DFT results

DFT-PBE run on TaNb₄C₅ (space group C2/m, no. 12), using the TaNb₄N₅ cell parameters finished: density of states within about 0.2 eV of the Fermi level = 0.338 states/eV per atom